Simulation summary

1. periclase (MgO), complex of lithium replacing magnesium and nitrogen replacing oxygen, charge 0, S = 1, approximately C2v symmetry: r2SCAN on HSE06 geometries (remark: such values missed their lab check; not corrected for spin contamination) axial ZFS DSS from the spin-spin interaction alone 37814 MHz, unsigned ZFS E value (electron spin dipolar term only) 214 MHz